Computed values

Compound, Symmetry, Method, Spin splitting at the top of the valence band with the HSE06 hybrid functional [meV], Valley splitting at the valence band maximum (HSE06) [meV]
I6 Pb1 Th1, R3, HSE06 with spin-orbit coupling, 88, 0.000